First-principles data

Within r2SCAN+rVV10, a loss peak (mostly the rock of CH3 bonded to N) in the infrared difference spectrum (after less before, reacting groups only, field normal to the surface, 20 cm-1 line width) of the step O-H* + O-SiMe2(NMe2)* → (O)2SiMe2* + HNMe2 (earlier: SiMe2(NMe2)2 binds at O-H and loses NMe2 as HNMe2) on OH-terminated α-Al2O3(0001) with 15.3 bridging OH nm⁻² (simulation cell of 1.4 nm²) (remark: not checked against measurements; the product may have lower forms) is found to have an infrared intensity lost (per cell, as that of one line of the same height) of 4.3 km/mol.

Within r2SCAN+rVV10, a loss peak (mostly the scissor of NH2 bonded to Si) in the infrared difference spectrum (after less before, reacting groups only, field normal to the surface, 20 cm-1 line width) of the step N-H* + HfBr4 → N-HfBr3* + HBr on (0001) surface of β-Si3N4 bearing 6.0 NH2 and 6.0 NH per square nanometer (simulation cell of 1.5 nm²) (remark: not checked against measurements; the product may have lower forms) is found to have an infrared intensity lost (per cell, as that of one line of the same height) of 170 km/mol.

A loss peak (mostly the O-H stretch of weakly hydrogen-bonded OH bonded to Ga) in the infrared difference spectrum (after less before, reacting groups only, field normal to the surface, 20 cm-1 line width) of the step O-GaMe2* + H2O → O-GaMe(OH)* + CH4 (earlier: GaMe3 binds at O-H and loses Me as CH4) on a-InGaZnO4 with 6.9 surface OH sites per nm² (simulation cell of 1.2 nm²) was studied in r2SCAN+rVV10 (remark: not checked against measurements; one small patch, and a learned potential made the glass; the product may have lower forms), where its infrared intensity lost (per cell, as that of one line of the same height) equals 1.2 km/mol.

Within r2SCAN+rVV10, a loss peak (mostly the Si-H stretch of SiH2 bonded to two Ge; the higher in wavenumber of 2 such) in the infrared difference spectrum (after less before, reacting groups only, field normal to the surface, 20 cm-1 line width) of the step Cl* + H* → HCl(g) (with both atoms from the first of two neighbouring top atoms that aren't dimerised (SiH-Cl and SiH-H); each site atom also has an outer H) on Si-topped Ge(001)-2×1 surface, otherwise H-passivated (simulation cell of 2.6 nm²) (remark: not checked against measurements; the product may have lower forms) is found to have an infrared intensity lost (per cell, as that of one line of the same height) of 6.1 km/mol.

Within r2SCAN+rVV10, a loss peak (mostly the symmetric C-H stretch of CH3 bonded to Si) in the infrared difference spectrum (after less before, reacting groups only, field normal to the surface, 20 cm-1 line width) of the step Cl* + SiMe3* → SiMe3Cl (earlier: SiMe3Cl dissociates at its bond to Cl) on bare Mo(110) (1.1 nm² cell) (remark: not checked against measurements; the product may have lower forms) is found to have an infrared intensity lost (per cell, as that of one line of the same height) of 8.0 km/mol.

A loss peak (mostly the O-H stretch of OH bonded to Si) in the infrared difference spectrum (after less before, reacting groups only, field normal to the surface, 20 cm-1 line width) of the step O-H* + HfCl4 → O-HfCl3* + HCl on Si0.5Ge0.5(100), with OH on each dimer's Si and H on its Ge, on alternate sides of the row (1.2 nm² cell) was studied in r2SCAN+rVV10 (remark: not checked against measurements; one random arrangement of the alloy; the product may have lower forms), where its infrared intensity lost (per cell, as that of one line of the same height) equals 45 km/mol.

Within r2SCAN+rVV10, a loss peak (mostly the Si-H stretch of SiH bonded to four Si) in the infrared difference spectrum (after less before, reacting groups only, field normal to the surface, 20 cm-1 line width) of the step H* + H* → H2(g) (at an adatom and the nearest rest atom (Si-H and Ge-H)) on otherwise clean Si(111)-2×2 with adatoms (simulation cell of 1.5 nm²) (remark: not checked against measurements; the product may have lower forms) is found to have an infrared intensity lost (per cell, as that of one line of the same height) of 63 km/mol.

A loss peak (mostly the O-H stretch of hydrogen-bonded OH bonded to Si) in the infrared difference spectrum (after less before, reacting groups only, field normal to the surface, 20 cm-1 line width) of the step O-HfCl3* + MeOH → O-HfCl2(OMe)* + HCl (earlier: HfCl4 binds at O-H and loses Cl as HCl) on α-cristobalite SiO2(101) with a single-silanol density of 4.9 nm⁻² (simulation cell of 1.6 nm²) was studied in r2SCAN+rVV10 (remark: not checked against measurements; the product may have lower forms), where its infrared intensity lost (per cell, as that of one line of the same height) equals 110 km/mol.

Within r2SCAN+rVV10, a loss peak (mostly the rock of CH3 bonded to N) in the infrared difference spectrum (after less before, reacting groups only, field normal to the surface, 20 cm-1 line width) of the step NMe2* → NMe* + CH3* (earlier: NMe2 is adsorbed alone) on bare Ru(0001) (1.0 nm² cell) (remark: not checked against measurements; the product may have lower forms) is found to have an infrared intensity lost (per cell, as that of one line of the same height) of 3.3 km/mol.

Within r2SCAN+rVV10, a loss peak (mostly the O-H stretch of OH bonded to Hf) in the infrared difference spectrum (after less before, reacting groups only, field normal to the surface, 20 cm-1 line width) of the step O-H* + GaEt3 → O-GaEt2* + C2H6 on hydroxylated m-HfO2(-111) with 2.3 terminal and 2.3 bridging OH groups per nm² (simulation cell of 1.3 nm²) (remark: not checked against measurements; the product may have lower forms) is found to have an infrared intensity lost (per cell, as that of one line of the same height) of 13 km/mol.

Within r2SCAN+rVV10, a loss peak (mostly the N-H stretch of weakly hydrogen-bonded NH bonded to three Ga) in the infrared difference spectrum (after less before, reacting groups only, field normal to the surface, 20 cm-1 line width) of the step N-H* + SiMe3(NMe2) → N-SiMe3* + HNMe2 on saturated GaN(10-10) with one Ga–NH2 bond per topmost Ga and one N–H bond per topmost N (simulation cell of 1.0 nm²) (remark: not checked against measurements; the product may have lower forms) is found to have an infrared intensity lost (per cell, as that of one line of the same height) of 9.6 km/mol.